PBEsol on HSE06 geometries run on bixbyite In2O3 (space group Ia-3, cubic), Os-for-In substitution (OsIn), charge +2, spin 3/2, on the In site with 6 O at a mean 2.18 Å, about S6 symmetry, nucleus: In with 6 O at 2.10 to 2.33 Å, 3.37 Å from the atom with the most spin, mean of 6 alike finished: ¹¹⁵In nuclear quadrupole coupling constant = 169 MHz, Voronoi spin population of the atom = 0.018 electrons